Relaxed structures from a DFT study of Ni on Si's site in SiGe (F-43m)

They can include metastable forms and reference structures, such as a clean host or a free molecule. Learned potentials proposed many of the starting structures, and made any amorphous part.

A periodic cell (Ge128NiSi127, charge -1, net moment 1 μB), relaxed in r2SCAN:
256
Lattice="-11.0934 11.0934 11.0934 11.0934 -11.0934 11.0934 11.0934 11.0934 -11.0934" pbc="T T T"
Ge 11.095 11.086 -8.323
Si 6.942 9.696 -6.937
Si 12.478 9.692 -6.939
Ge 11.093 8.298 -5.557
Ge 8.326 11.09 -5.554
Ge 5.552 13.87 -5.551
Ge 5.546 8.321 -5.546
Si 4.157 4.167 -4.154
Si 15.262 4.159 -4.151
Si 6.934 6.932 -4.162
Si 12.482 6.918 -4.165
Si 4.161 9.712 -4.159
Si 9.709 9.696 -4.169
Si 6.941 12.48 -4.168
Ge 2.771 2.778 -2.767
Ge 8.314 2.776 -2.769
Ge 13.868 2.771 -2.77
Ge 11.09 5.544 -2.771
Ge 5.539 5.561 -2.767
Ge 8.318 8.321 -2.774
Ge 13.863 8.313 -2.778
Ge 2.762 8.359 -2.753
Ge 5.553 11.1 -2.78
Ge 11.093 11.089 -2.781
Ge 2.775 13.863 -2.774
Ge 5.545 16.632 -2.773
Ge 2.772 19.391 -2.763
Si 4.154 1.386 -1.381
Si 9.699 1.385 -1.385
Si 15.258 1.388 -1.383
Si 1.388 4.172 -1.381
Si 6.926 4.167 -1.384
Si 12.478 4.158 -1.385
Si 9.705 6.935 -1.387
Si 15.251 6.933 -1.384
Si 4.154 6.96 -1.381
Si 6.931 9.713 -1.389
Si 12.479 9.704 -1.39
Si 1.398 9.782 -1.35
Si 4.161 12.475 -1.388
Si 6.935 15.248 -1.384
Si 4.142 17.986 -1.37
Si 1.386 20.785 -1.381
Ge 13.869 0 0.001
Ge 19.421 -0.006 0.006
Ge 0.008 2.78 0.009
Ge 5.539 2.778 0.002
Ge 11.087 2.774 0.001
Ge 16.647 2.776 0.003
Ge 13.865 5.545 0.001
Ge 2.769 5.569 0.004
Ge 8.309 5.558 0.002
Ge 11.093 8.321 0
Ge 0.003 8.368 0.004
Ge 5.523 8.361 0.011
Ge 8.32 11.097 -0.001
Ge 5.546 13.864 -0.001
Ge 2.758 16.572 0.017
Ge 0.003 19.391 0.004
Ge 2.694 11.261 0.07
Si 1.386 1.385 1.387
Si 6.925 1.386 1.385
Si 12.479 1.388 1.387
Si 18.033 1.386 1.388
Si -1.382 4.172 1.389
Si 4.153 4.172 1.384
Si 9.699 4.165 1.386
Si 15.259 4.165 1.387
Si 12.479 6.933 1.387
Si 1.386 6.968 1.387
Si 6.919 6.955 1.384
Si 9.707 9.709 1.385
Si -1.351 9.782 1.399
Si 4.119 9.786 1.373
Si 6.933 12.48 1.39
Ni 1.388 12.652 1.389
Si 4.137 15.184 1.426
Si 1.386 17.991 1.387
Si -1.382 20.786 1.387
Ge 0.07 11.261 2.695
Ge 13.866 -2.773 2.773
Ge 5.537 -0.006 2.767
Ge 11.09 0.001 2.772
Ge 16.647 -0.005 2.773
Ge -2.768 2.778 2.772
Ge 2.764 2.78 2.765
Ge 8.311 2.776 2.77
Ge 13.871 2.774 2.773
Ge 11.093 5.545 2.772
Ge 0.003 5.569 2.769
Ge 5.537 5.564 2.77
Ge 8.323 8.322 2.774
Ge -2.754 8.359 2.762
Ge 2.768 8.369 2.769
Ge 5.554 11.096 2.789
Ge 2.816 13.698 2.818
Ge -2.775 13.863 2.776
Ge 0.016 16.572 2.759
Ge 5.537 16.614 2.772
Ge -2.764 19.391 2.773
Ge 2.769 19.391 2.769
Si 4.142 1.385 4.143
Si 4.149 6.96 4.15
Si 1.372 9.786 4.12
Si 1.425 15.184 4.138
Si -1.371 17.986 4.143
Si 15.252 -4.159 4.161
Si 6.926 -1.392 4.154
Si 12.48 -1.384 4.158
Si -1.382 1.386 4.155
Si 9.7 1.388 4.156
Si 15.259 1.385 4.158
Si -4.155 4.167 4.158
Si 1.383 4.172 4.154
Si 6.922 4.168 4.152
Si 12.48 4.158 4.159
Si 9.707 6.933 4.157
Si -1.382 6.96 4.155
Si -4.16 9.712 4.162
Si 6.942 9.707 4.163
Si 12.479 9.704 4.165
Si -1.389 12.475 4.162
Si 4.24 12.484 4.241
Si 4.158 18.008 4.159
Ge 5.542 -2.782 5.543
Ge 11.092 -2.772 5.542
Ge 2.767 -0.006 5.538
Ge 8.31 -0.002 5.537
Ge 13.867 0.004 5.545
Ge 0.001 2.778 5.54
Ge 5.519 2.777 5.52
Ge 11.09 2.771 5.543
Ge 8.316 5.549 5.54
Ge 13.868 5.544 5.545
Ge -2.768 5.561 5.54
Ge 2.769 5.564 5.538
Ge -5.547 8.321 5.547
Ge 5.547 8.325 5.548
Ge 0.01 8.361 5.524
Ge -0.002 13.864 5.547
Ge -2.774 16.632 5.546
Ge 2.771 16.614 5.538
Ge 8.327 -5.544 5.55
Ge 13.864 -5.536 5.556
Ge 11.095 8.311 5.553
Ge -2.781 11.1 5.554
Ge 2.788 11.096 5.555
Ge 8.328 11.091 5.556
Ge -5.552 13.87 5.553
Ge 5.603 13.871 5.604
Si 9.714 -6.926 6.944
Si 6.934 -4.16 6.935
Si 12.482 -4.139 6.946
Si 4.153 -1.392 6.927
Si 9.702 -1.387 6.922
Si 1.384 1.386 6.926
Si 6.895 1.386 6.896
Si 12.476 1.386 6.932
Si -1.385 4.167 6.927
Si 4.151 4.168 6.923
Si 9.697 4.159 6.925
Si 15.251 4.155 6.931
Si -4.163 6.932 6.935
Si 6.931 6.934 6.932
Si 12.476 6.916 6.941
Si 1.383 6.955 6.92
Si -6.938 9.696 6.943
Si -1.39 9.713 6.932
Si 4.162 9.707 6.943
Si 9.711 9.701 6.94
Si -4.169 12.48 6.942
Si 1.389 12.48 6.934
Si -1.385 15.248 6.936
Si 6.971 12.479 6.972
Ge 8.346 -8.316 8.347
Ge 5.549 -5.544 8.328
Ge 11.096 -5.53 8.328
Ge 8.318 -2.769 8.319
Ge 5.536 -0.002 8.311
Ge 11.076 0 8.309
Ge -2.77 2.776 8.315
Ge 2.769 2.776 8.312
Ge 8.263 2.777 8.264
Ge 5.539 5.549 8.317
Ge 11.095 5.517 8.332
Ge 0.001 5.558 8.31
Ge -2.775 8.321 8.319
Ge 2.773 8.322 8.324
Ge 8.323 8.311 8.324
Ge -5.555 11.09 8.327
Ge -0.002 11.097 8.321
Ge 5.555 11.091 8.329
Si 9.625 1.386 9.626
Si 9.723 -9.709 9.724
Si 6.943 -6.926 9.715
Si 9.716 -4.134 9.717
Si 6.921 -1.387 9.703
Si -1.386 1.385 9.7
Si 4.155 1.388 9.701
Si 12.444 4.087 9.732
Si 1.385 4.165 9.7
Si 6.924 4.159 9.698
Si -1.387 6.935 9.706
Si 4.156 6.933 9.708
Si 9.707 6.914 9.708
Si -4.17 9.696 9.71
Si 1.385 9.709 9.708
Si 6.939 9.701 9.712
Ge 8.327 -5.53 11.097
Ge 5.541 -2.772 11.093
Ge 2.771 0.001 11.091
Ge 8.308 0 11.077
Ge 11.049 2.598 11.05
Ge 0 2.774 11.088
Ge 5.542 2.771 11.091
Ge -2.772 5.544 11.091
Ge 2.771 5.545 11.094
Ge 8.331 5.517 11.096
Ge -5.558 8.298 11.094
Ge -0.001 8.321 11.094
Ge 5.552 8.311 11.096
Ge -8.324 11.086 11.096
Ge -2.782 11.089 11.094
Si 9.732 4.087 12.445
Si 6.945 -4.139 12.483
Si 4.158 -1.384 12.481
Si 1.386 1.388 12.48
Si 6.931 1.386 12.477
Si -1.386 4.157 12.479
Si 4.158 4.158 12.481
Si -4.166 6.918 12.483
Si 1.386 6.933 12.48
Si 6.94 6.916 12.477
Si -6.94 9.692 12.479
Si -1.391 9.704 12.48
Si 4.164 9.704 12.48
Ge 5.555 -5.536 13.865
Ge 2.772 -2.773 13.867
Ge 0 0 13.87
Ge 5.544 0.004 13.868
Ge -2.771 2.771 13.869
Ge 2.772 2.774 13.872
Ge 0 5.545 13.866
Ge 5.544 5.544 13.869
Ge -2.779 8.313 13.864
Si 4.16 -4.159 15.253
Si -1.384 1.388 15.259
Si 4.157 1.385 15.26
Si -4.152 4.159 15.263
Si 1.386 4.165 15.26
Si 6.93 4.155 15.252
Si -1.385 6.932 15.252
Ge 2.772 -0.005 16.648
Ge 0.002 2.776 16.648
Si 1.387 1.386 18.034
Ge 0.005 -0.006 19.422

A periodic cell (Ge128NiSi127, net moment 2 μB), relaxed in DD-r2SCAN (7.7% exact exchange):
256
Lattice="-11.0769 11.0769 11.0769 11.0769 -11.0769 11.0769 11.0769 11.0769 -11.0769" pbc="T T T"
Si 9.69 9.691 -9.692
Ge 8.307 8.307 -8.306
Ge 11.073 11.078 -8.308
Si 9.696 6.927 -6.923
Si 6.922 9.692 -6.923
Ge 8.31 5.539 -5.539
Ge 13.85 5.541 -5.541
Ge 5.538 8.307 -5.539
Ge 11.082 8.315 -5.539
Ge 8.306 11.077 -5.538
Ge 5.539 13.845 -5.535
Si 6.922 6.922 -4.156
Si 12.466 6.928 -4.157
Si 4.155 9.691 -4.153
Si 9.692 9.694 -4.155
Si 6.923 12.458 -4.149
Si 4.157 15.231 -4.149
Ge 8.308 2.771 -2.773
Ge 5.537 5.536 -2.773
Ge 11.082 5.54 -2.775
Ge 8.308 8.306 -2.772
Ge 5.539 11.069 -2.762
Ge 11.074 11.076 -2.767
Ge 2.774 13.844 -2.764
Ge 8.305 13.844 -2.764
Si 9.694 1.389 -1.388
Si 6.923 4.154 -1.388
Si 12.474 4.157 -1.397
Si 4.151 6.919 -1.388
Si 9.695 6.923 -1.391
Si 1.384 9.692 -1.384
Si 6.924 9.679 -1.377
Si 4.157 12.457 -1.379
Si 9.688 12.457 -1.379
Si 1.397 15.228 -1.371
Ge 2.768 0.004 0
Ge 8.306 0.023 0.01
Ge 13.848 0 -0.001
Ge 5.531 2.77 -0.008
Ge 11.095 2.768 -0.018
Ge 16.617 2.767 -0.005
Ge 2.751 5.539 -0.018
Ge 8.314 5.537 -0.008
Ge 13.851 5.54 -0.005
Ge 5.539 8.284 0.011
Ge 11.077 8.304 0
Ge 2.772 11.069 0.004
Ge 8.306 11.066 0.006
Ge 0.005 13.844 0.006
Ge 5.54 13.843 0.005
Ge 2.778 16.618 0.01
Ge 0.001 19.385 0.003
Si 4.159 -1.367 1.391
Si 9.688 -1.37 1.389
Si 15.23 -1.383 1.386
Si 1.377 1.384 1.382
Si 6.928 1.43 1.404
Si 12.464 1.389 1.382
Si 17.999 1.381 1.38
Si 4.13 4.15 1.362
Si 9.715 4.157 1.362
Si 15.233 4.153 1.381
Si 1.381 6.919 1.383
Si 6.917 6.876 1.406
Si 12.468 6.923 1.382
Si -1.385 9.691 1.386
Si 4.157 9.678 1.389
Si 9.686 9.674 1.391
Si 1.389 12.457 1.389
Si 6.922 12.454 1.388
Si -1.381 15.231 1.388
Si 4.159 15.23 1.391
Si 1.389 18.005 1.388
Ge 2.774 -2.758 2.771
Ge 8.304 -2.757 2.772
Ge 13.839 -2.761 2.77
Ge 5.543 0.031 2.775
Ge 11.065 0.024 2.77
Ge 16.616 0 2.77
Ge 2.761 2.77 2.763
Ge 13.849 2.771 2.769
Ge 19.383 2.768 2.766
Ge 8.292 2.874 2.782
Ge 5.553 5.432 2.783
Ge -0.005 5.536 2.769
Ge 11.084 5.537 2.763
Ge -2.771 8.307 2.77
Ge 2.78 8.284 2.771
Ge 8.302 8.277 2.776
Ge 0.006 11.069 2.77
Ge 5.541 11.065 2.772
Ge 11.071 11.066 2.771
Ge -2.766 13.845 2.771
Ge 2.773 13.843 2.772
Ge 8.304 13.842 2.772
Ge 0.004 16.617 2.771
Si 9.671 1.432 4.148
Si 4.174 6.876 4.149
Si 15.225 -4.15 4.155
Si 4.157 -4.147 4.154
Si 9.688 -4.146 4.154
Si 1.391 -1.372 4.153
Si 6.922 -1.366 4.154
Si 12.453 -1.371 4.156
Si -1.387 1.386 4.154
Si 4.172 1.43 4.16
Si 15.232 1.386 4.154
Si -4.154 4.154 4.154
Si 1.38 4.154 4.154
Ni 6.923 4.154 4.156
Si 12.465 4.154 4.154
Si -1.387 6.922 4.154
Si 9.673 6.878 4.161
Si -4.154 9.692 4.154
Si 1.392 9.678 4.156
Si 6.923 9.673 4.154
Si 12.454 9.679 4.153
Si -1.38 12.458 4.155
Si 4.157 12.454 4.154
Si 9.688 12.454 4.154
Si -4.154 15.231 4.154
Si 1.389 15.231 4.154
Ge 8.304 -5.534 5.536
Ge 13.84 -5.536 5.537
Ge 5.541 -2.757 5.536
Ge 11.07 -2.758 5.538
Ge 2.778 0.022 5.538
Ge 8.301 0.031 5.533
Ge 13.848 0.001 5.54
Ge -0.005 2.771 5.54
Ge 11.083 2.771 5.545
Ge 5.55 2.874 5.524
Ge 8.294 5.435 5.525
Ge -2.771 5.539 5.542
Ge 2.761 5.537 5.545
Ge 13.849 5.536 5.54
Ge -5.538 8.307 5.539
Ge -0.004 8.306 5.54
Ge 5.544 8.276 5.533
Ge 11.067 8.285 5.538
Ge -2.77 11.077 5.538
Ge 2.775 11.066 5.538
Ge 8.305 11.065 5.536
Ge 0.005 13.844 5.537
Ge 5.541 13.842 5.536
Si 6.922 -4.146 6.92
Si 12.456 -4.149 6.92
Si 4.157 -1.37 6.92
Si 9.685 -1.366 6.917
Si 1.381 1.389 6.926
Si 6.916 1.432 6.903
Si 12.467 1.385 6.926
Si -1.389 4.153 6.928
Si 4.13 4.157 6.947
Si 9.715 4.152 6.946
Si -4.155 6.927 6.928
Si 1.377 6.923 6.927
Si 6.929 6.877 6.904
Si 12.465 6.919 6.926
Si -6.924 9.691 6.922
Si -1.386 9.694 6.923
Si 4.159 9.674 6.917
Si 9.688 9.678 6.92
Si -4.154 12.463 6.921
Si 1.389 12.457 6.92
Si 6.923 12.454 6.92
Si -1.381 15.23 6.92
Si 4.159 15.232 6.917
Ge 5.54 -5.535 8.303
Ge 11.067 -5.536 8.299
Ge 2.772 -2.762 8.305
Ge 8.306 -2.758 8.302
Ge 13.844 -2.769 8.306
Ge 5.539 0.023 8.297
Ge 11.077 0.004 8.309
Ge 2.75 2.768 8.326
Ge 8.313 2.771 8.315
Ge -5.537 5.541 8.313
Ge -0.006 5.54 8.313
Ge 5.532 5.537 8.315
Ge 11.095 5.54 8.326
Ge -8.306 8.308 8.31
Ge -2.771 8.315 8.314
Ge 2.768 8.304 8.309
Ge 8.306 8.285 8.298
Ge -5.54 11.078 8.305
Ge 0.001 11.076 8.306
Ge 5.539 11.066 8.302
Ge 11.073 11.069 8.305
Ge 2.778 13.843 8.299
Ge 8.305 13.843 8.303
Si 6.923 -6.923 9.688
Si 12.448 -6.926 9.68
Si 4.157 -4.149 9.687
Si 9.689 -4.149 9.687
Si 1.384 -1.384 9.693
Si 6.924 -1.371 9.685
Si 4.151 1.389 9.696
Si 9.695 1.385 9.699
Si -4.154 4.154 9.697
Si 1.371 4.157 9.706
Si 6.922 4.154 9.696
Si -6.92 6.928 9.698
Si -1.389 6.928 9.698
Si 4.15 6.923 9.699
Si 9.694 6.919 9.696
Si -9.693 9.692 9.693
Si -4.156 9.706 9.7
Si 1.384 9.693 9.693
Si 6.921 9.679 9.685
Si -6.927 12.461 9.686
Si 4.156 12.457 9.687
Si 9.688 12.457 9.687
Ge 11.071 -8.31 11.072
Ge 8.305 -5.536 11.072
Ge 5.539 -2.762 11.071
Ge 11.074 -2.769 11.076
Ge 2.767 -0.001 11.08
Ge 8.308 0.001 11.08
Ge -0.01 2.766 11.086
Ge 5.537 2.771 11.081
Ge -2.772 5.541 11.082
Ge 2.763 5.54 11.083
Ge 8.308 5.536 11.081
Ge -5.538 8.318 11.083
Ge -0.004 8.315 11.081
Ge 5.537 8.306 11.08
Ge 8.306 11.07 11.071
Si 9.688 -6.922 12.458
Si 6.923 -4.15 12.457
Si 4.155 -1.383 12.462
Si 1.379 1.38 12.465
Si 6.923 1.386 12.464
Si -1.391 4.155 12.468
Si 4.149 4.153 12.465
Si -4.154 6.93 12.465
Si 1.379 6.928 12.466
Si 6.922 6.922 12.464
Ge 5.539 -5.537 13.843
Ge 2.772 -2.77 13.845
Ge 5.538 0 13.847
Ge 2.764 2.767 13.848
Ge -5.536 5.543 13.849
Ge -0.005 5.542 13.849
Ge 5.535 5.54 13.847
Si 4.155 -4.155 15.231
Si 4.149 1.381 15.23
Si -4.154 4.154 15.231
Si 1.379 4.154 15.231
Ge 2.763 -0.007 16.615
Ge -0.005 2.766 16.613
Ge 5.535 2.768 16.615
Si 1.379 1.38 17.996
Si -1.391 4.153 17.994
Si 4.149 4.154 17.997
Ge 2.763 2.767 19.379

A periodic cell (Ge128NiSi127, charge -1, net moment 1 μB), relaxed in DD-r2SCAN (7.7% exact exchange):
256
Lattice="-11.0769 11.0769 11.0769 11.0769 -11.0769 11.0769 11.0769 11.0769 -11.0769" pbc="T T T"
Si 9.692 9.692 -9.692
Ge 8.307 8.308 -8.307
Ge 8.307 13.841 -8.307
Si 9.691 6.922 -6.923
Si 6.925 9.692 -6.919
Si 6.924 15.22 -6.919
Ge 8.307 5.538 -5.538
Ge 5.543 8.308 -5.53
Ge 11.079 8.305 -5.54
Ge 8.315 11.074 -5.533
Ge 5.54 13.836 -5.529
Si 9.693 4.156 -4.152
Si 12.467 6.925 -4.156
Si 4.154 4.163 -4.144
Si 6.934 6.927 -4.144
Si 4.154 9.691 -4.146
Si 9.708 9.695 -4.148
Si 6.929 12.455 -4.147
Si 4.155 15.192 -4.115
Ge 2.766 2.775 -2.765
Ge 8.307 2.77 -2.77
Ge 5.542 5.546 -2.761
Ge 11.085 5.539 -2.769
Ge 16.608 5.53 -2.777
Ge 2.764 8.309 -2.762
Ge 8.33 8.308 -2.758
Ge 5.545 11.071 -2.761
Ge 5.54 16.606 -2.759
Ge 2.765 13.819 -2.742
Si 4.156 1.391 -1.382
Si 9.691 1.384 -1.385
Si 6.934 4.163 -1.381
Si 12.467 4.151 -1.383
Si 17.994 4.155 -1.387
Si 4.154 6.929 -1.379
Si 9.734 6.94 -1.367
Si 6.938 9.691 -1.379
Si 4.156 12.444 -1.367
Si 1.377 15.22 -1.376
Si 4.152 17.994 -1.38
Ge 2.768 0.006 0.001
Ge 8.307 0 0.001
Ge 19.384 0 0
Ge 5.543 2.778 0.001
Ge 11.079 2.767 -0.002
Ge 16.612 2.767 -0.001
Ge 2.764 5.545 0.002
Ge 8.33 5.549 0
Ge 13.85 5.537 -0.003
Ge 5.546 8.31 0.003
Ge 11.145 8.324 0.016
Ge 2.762 11.068 0.009
Ge 8.33 11.073 0.004
Ge 5.545 13.838 0.006
Ge 2.767 16.607 0.003
Ge 0.002 19.386 0.001
Si 4.152 -1.385 1.385
Si 9.692 -1.385 1.385
Si 15.229 -1.385 1.385
Si 1.38 1.392 1.384
Si 6.925 1.389 1.385
Si 12.464 1.383 1.384
Si 17.997 1.383 1.384
Si 4.154 4.161 1.383
Si 9.708 4.16 1.388
Si 15.231 4.152 1.388
Si 1.372 6.929 1.382
Si 6.938 6.929 1.384
Si 12.532 6.945 1.422
Si 4.155 9.692 1.385
Si 9.729 9.692 1.385
Si 1.372 12.456 1.387
Si 6.938 12.456 1.386
Si 4.154 15.223 1.386
Si 1.38 17.993 1.386
Ge 8.307 -2.769 2.769
Ge 13.845 -2.768 2.775
Ge 0.002 -0.001 2.768
Ge 5.538 0.003 2.768
Ge 11.079 -0.001 2.769
Ge 16.615 -0.001 2.772
Ge 2.767 2.777 2.766
Ge 8.315 2.774 2.767
Ge 13.848 2.765 2.772
Ge -0.017 5.547 2.766
Ge 5.545 5.547 2.764
Ge 11.104 5.547 2.767
Ge 16.616 5.527 2.784
Ge 2.762 8.316 2.761
Ge 8.33 8.312 2.765
Ge -0.023 11.073 2.766
Ge 5.546 11.074 2.767
Ge 2.764 13.84 2.768
Ge -0.012 16.605 2.767
Ge 5.543 16.607 2.769
Ge 2.768 19.379 2.769
Si 4.152 1.391 4.15
Si 1.377 4.165 4.146
Si 6.929 4.16 4.148
Si -1.412 6.934 4.144
Si 4.156 6.941 4.136
Si 1.372 9.695 4.148
Si 6.938 9.693 4.149
Si -1.412 12.456 4.149
Si 4.154 12.456 4.148
Si 9.691 -4.154 4.155
Si 15.233 -4.152 4.161
Si 1.387 -1.386 4.152
Si 6.92 -1.386 4.152
Si 12.456 -1.386 4.161
Si -1.384 1.383 4.151
Si 9.693 1.382 4.152
Si 15.229 1.38 4.16
Si 12.463 4.144 4.163
Si 15.234 6.838 4.239
Si 9.711 6.924 4.153
Si 1.377 15.224 4.152
Si 4.156 17.993 4.152
Ge 8.307 -5.539 5.539
Ge 13.843 -5.534 5.545
Ge 5.535 -2.77 5.537
Ge 11.065 -2.767 5.549
Ge 2.771 0.002 5.535
Ge 8.307 0 5.534
Ge 13.843 -0.003 5.547
Ge -0.002 2.773 5.531
Ge 5.54 2.779 5.529
Ge 11.075 2.762 5.542
Ge -2.774 5.537 5.54
Ge 8.317 5.543 5.535
Ge 2.765 5.566 5.511
Ge -0.017 8.311 5.53
Ge 5.545 8.314 5.53
Ge 11.104 8.31 5.53
Ge -2.81 11.066 5.517
Ge 2.764 11.075 5.532
Ge 8.33 11.077 5.528
Ge -0.015 13.84 5.532
Ge 5.542 13.839 5.531
Ge -5.545 13.854 5.547
Ge 2.766 16.609 5.534
Ge 13.841 5.481 5.596
Ge -5.538 8.293 5.55
Si 6.917 -4.156 6.924
Si 12.454 -4.152 6.93
Si 4.154 -1.382 6.922
Si 9.67 -1.388 6.936
Si 1.386 1.394 6.914
Si 6.924 1.388 6.912
Si 12.454 1.376 6.934
Si -1.385 4.155 6.922
Si 4.155 4.193 6.884
Si 9.692 4.152 6.925
Si -4.153 6.92 6.934
Si 1.377 6.932 6.913
Si 6.929 6.929 6.917
Si 12.463 6.914 6.933
Si -6.923 9.689 6.925
Si -1.407 9.695 6.91
Si 4.154 9.694 6.916
Si 9.708 9.69 6.918
Si -4.16 12.464 6.922
Si 1.377 12.459 6.917
Si 6.934 12.458 6.914
Si 4.153 15.222 6.914
Ge 8.307 -8.307 8.308
Ge 11.062 -5.532 8.314
Ge 2.773 -2.772 8.307
Ge 8.267 -2.758 8.33
Ge 0.027 -0.002 8.317
Ge 5.539 0.015 8.296
Ge 11.059 -0.003 8.317
Ge -2.76 2.765 8.312
Ge 2.764 2.827 8.25
Ge 8.303 2.77 8.307
Ge -0.002 5.546 8.304
Ge 5.54 5.548 8.298
Ge 11.075 5.535 8.315
Ge -8.306 8.305 8.312
Ge -2.77 8.307 8.313
Ge 2.767 8.311 8.3
Ge 8.315 8.31 8.303
Ge -5.542 11.078 8.31
Ge -0.012 11.075 8.298
Ge 5.543 11.076 8.3
Ge 2.766 13.842 8.302
Si 4.157 1.47 9.607
Si 9.691 -9.691 9.693
Si 12.454 -6.917 9.695
Si 4.16 -4.158 9.689
Si 9.665 -4.149 9.698
Si 6.845 -1.399 9.731
Si 12.449 -1.387 9.699
Si 1.455 -1.348 9.714
Si -1.365 1.383 9.694
Si 9.665 1.374 9.703
Si -4.148 4.147 9.699
Si 1.386 4.163 9.683
Si 6.924 4.165 9.689
Si -1.384 6.926 9.694
Si 4.152 6.927 9.687
Si 9.693 6.925 9.695
Si -9.69 9.693 9.694
Si -4.157 9.693 9.694
Si 1.379 9.693 9.685
Si 6.925 9.692 9.688
Si 4.156 12.459 9.686
Ge 2.934 0.056 11.021
Ge 11.065 -8.298 11.079
Ge 8.267 -5.517 11.088
Ge 11.054 -2.765 11.081
Ge 5.37 -2.699 11.148
Ge 8.258 -0.005 11.082
Ge 0.027 2.76 11.079
Ge 5.539 2.781 11.062
Ge 11.06 2.761 11.08
Ge -2.762 5.533 11.08
Ge 2.771 5.542 11.075
Ge 8.307 5.543 11.077
Ge -5.539 8.305 11.078
Ge 0.002 8.309 11.078
Ge 5.538 8.309 11.074
Ge 2.768 11.076 11.071
Si 6.845 -4.115 12.447
Si 1.455 1.363 12.425
Si 9.67 -6.91 12.459
Ni 3.966 -1.385 12.462
Si 9.657 -1.385 12.462
Si 6.845 1.346 12.476
Si -1.369 4.148 12.459
Si 9.67 4.141 12.465
Si 4.154 4.155 12.459
Si -4.151 6.919 12.462
Si 1.387 6.925 12.463
Si 6.92 6.925 12.463
Ge 8.258 -2.765 13.842
Ge 5.369 -0.071 13.776
Ge 0.068 -0.016 13.83
Ge 8.267 2.747 13.835
Ge -2.747 2.759 13.846
Ge 2.773 2.77 13.849
Ge 0.002 5.541 13.849
Ge 5.535 5.54 13.847
Ge 2.934 -2.825 13.902
Si 1.455 -1.421 15.209
Si 6.845 -1.37 15.192
Si -1.343 1.368 15.214
Si 4.16 1.388 15.235
Si -4.143 4.144 15.227
Si 1.39 4.157 15.229
Si 6.917 4.153 15.234
Ge 2.773 0.003 16.617
Ge 0.008 2.769 16.615
Si 1.39 1.383 18.003
Si -1.384 4.152 17.998
Ge 0.002 0.002 19.387
